Simulation summary

1. ordered Zr0.75Ti0.25Fe2 [R3m]: r²SCAN E_form -0.2 eV atom⁻¹
2. Pd4Zn [R-3m]: r²SCAN E_form -0.2 eV atom⁻¹
3. Sr2TcO4 [I4/mmm]: r²SCAN E_form -2.6 eV atom⁻¹
4. calcium gallate [Fd-3m]: r2SCAN+rVV10 E_form -2.4 eV atom⁻¹